crystal; space group; method; formation energy [eV per atom]
Sr3In2O6; I4/mmm; HSE06; -2.21
CuGe3SbSe5; P3m1; HSE06; -0.17
Sr2Te7O16; P3; HSE06; -1.22
β-Hg; -; vdW-DF-cx; 0.00